Computed values

[CHGNet 0.3.0 (machine-learned potential)] KAgBr₂ in P3̄m1, trigonal, +1.5% (0001) biaxial strain: mean atomic volume = 30.6 A^3/atom
[DFT-PBEsol] Ba₂SbNbTe₆ in P3̄m1, trigonal: ΔHf = -0.68 eV per atom